Calculated properties

PdS2Br6 (space group P-1)
functional: SevenNet-0+D3(BJ) (machine-learned potential)
lowest optical-branch frequency at the BZ center (negative for an imaginary mode): 28.08 cm⁻¹

InGa2TeSe2 (space group P3m1)
functional: rev-vdW-DF2
ΔH_f: -0.43 eV per atom

Y4SnPTe2 (space group Imma), C2/m order with 46% unlike pairs
functional: DFT (r2SCAN)
electronic density of states near the Fermi level (within about 0.4 eV): 0.301 states/eV per atom
E_rel (reference: P2/m ordering, 46% unlike pairs): 0.646 meV per atom

CuGaO2 (copper(I) gallium oxide) (space group C2)
functional: DFT (r2SCAN)
remark: doubtful: it includes the strain energy of another functional's geometry
ΔH_f: -1.36 eV per atom